Calculated properties

- three-step thermal ALD of W on the W(110) surface with sequential W(CH3)6, O2 and NH3 exposures, doses: 10 Pa for 2 s then 100 Pa for 10 s then 100 Pa for 10 s, with 5 s purges: a mean-field microkinetic model on RPBE//rev-vdW-DF2 (worse than guessing on published processes) (remark: this model missed its lab check; the model has no sink for the precursor's carbon, so any that stays limits growth; saturation is unsure, as dense layers rebuild the surface; no growth of W, with solid WO3 favoured; that may be false, as this functional puts deposition too far uphill) net growth per cycle (GPC) of W at 100 °C 0.00 atoms/nm², net growth per cycle (GPC) of W at 200 °C 0.00 atoms/nm²